First-principles data

| compound | space group | method | N(E) within ~0.2 eV of EF [states/eV per atom] | average Fermi velocity [10⁵ m/s] |
|---|---|---|---|---|
| ordered TaSi0.5Ge0.5 | #71 | AM05 | 0.454 | 7.004 |